Calculated properties

* L10 VRh: vdW-DF3-opt2 density of states within about 0.4 eV of the Fermi energy 1.109 states/eV per atom
* TiNi2Al5 [P2/m, No. 10]: HISS density of states within about 0.4 eV of the Fermi energy 0.371 states/eV per atom